Simulation summary

Fe7Ni2 (P-3m1, No. 164) / a learned potential / cost of the cheapest exchange of two atoms by a learned potential, in cells that it relaxed and DFT didn't -0.23 eV / height of the lowest other order in the smallest cells, or in any if it lies clearly below the crystal, by a learned potential, in cells that it relaxed and DFT didn't -17 meV per atom
Ti3Zn2Ga (Cmmm, No. 65), pair: Ga Zn / a learned potential / cost of the cheapest exchange of two atoms by a learned potential, in cells that it relaxed and DFT didn't 0.02 eV / height of the lowest other order in the smallest cells, or in any if it lies clearly below the crystal, by a learned potential, in cells that it relaxed and DFT didn't -1 meV per atom
ordered Mg0.5Zn0.5Te (P-4m2, No. 115), pair: Mg Zn / a learned potential / cost of the cheapest exchange of two atoms by a learned potential, in cells that it relaxed and DFT didn't -0.06 eV / height of the lowest other order in the smallest cells, or in any if it lies clearly below the crystal, by a learned potential, in cells that it relaxed and DFT didn't -11 meV per atom
ordered RhIn0.75Ga0.25 (P4/mmm, No. 123), pair: Ga In / a learned potential / cost of the cheapest exchange of two atoms by a learned potential, in cells that it relaxed and DFT didn't 0.31 eV / height of the lowest other order in the smallest cells, or in any if it lies clearly below the crystal, by a learned potential, in cells that it relaxed and DFT didn't 9 meV per atom
Sr4Zn3Ge (Pmm2, No. 25), pair: Ge Zn / a learned potential / cost of the cheapest exchange of two atoms by a learned potential, in cells that it relaxed and DFT didn't -0.06 eV / height of the lowest other order in the smallest cells, or in any if it lies clearly below the crystal, by a learned potential, in cells that it relaxed and DFT didn't -13 meV per atom
SrCa2Ga2Si2 (Immm, No. 71), pair: Ga Si / a learned potential / cost of the cheapest exchange of two atoms by a learned potential, in cells that it relaxed and DFT didn't 0.22 eV / height of the lowest other order in the smallest cells, or in any if it lies clearly below the crystal, by a learned potential, in cells that it relaxed and DFT didn't 18 meV per atom
Y3PtAl3Ge2 (P-62m, No. 189), pair: Al Ge / a learned potential / cost of the cheapest exchange of two atoms by a learned potential, in cells that it relaxed and DFT didn't 1.29 eV / height of the lowest other order in the smallest cells, or in any if it lies clearly below the crystal, by a learned potential, in cells that it relaxed and DFT didn't 137 meV per atom